First-principles data

## orthorhombic silicon diselenide, +1% biaxial strain in the (100) plane
HSE06@PBE results
calculated direct gap E_g,dir: 2.926 eV

## Ge2Sc2Te5 in P-3m1, no. 164, -0.5% uniaxial strain along [1-100]
PBEsol0 results
calculated direct gap E_g,dir: 1.687 eV

## YSiGeNbS8 in I-4m2, -1% biaxial strain in the (001) plane
r²SCAN results
calculated direct gap E_g,dir: 1.190 eV

## MoS4Sn in P-6m2, no. 187
PBE+D3(BJ) results
remark: doubtful: the gap is so narrow that the bands may be crossed or inverted
calculated direct gap E_g,dir: 1.163 eV

## BiKO6Ti2 in Fm-3m, no. 225, at 6 GPa
PBE+SOC results
calculated direct gap E_g,dir: 1.212 eV
measured: K0.5Bi0.5TiO3 (alloy, P4mm) at ambient pressure: optical gap = 3.01 eV (ceramic, direct, UV-visible)

## SbScSeTe2 in R3m, no. 160
vdW-DF-C09 results
calculated direct gap E_g,dir: 0.346 eV

## AgIO4 in I-42m, no. 121, -0.5% biaxial strain in the (001) plane
HSE results
calculated direct gap E_g,dir: 2.336 eV

## PbZnS2 in P-6m2
SCAN results
calculated direct gap E_g,dir: 0.691 eV

## SnZn3O4 in P3m1
GGA-PBEsol results
calculated direct gap E_g,dir: 0.624 eV

## CdAl2SiO6 in P-3m1
rSCAN results
calculated direct gap E_g,dir: 0.929 eV

## GeSn3S5Se3 in Pm
r²SCAN results
calculated direct gap E_g,dir: 0.815 eV

## Bi3SSbTe5 in P1, no. 1, +2.25% shear strain between [010] and [100]
PBEsol+D3(BJ) results
calculated direct gap E_g,dir: 0.218 eV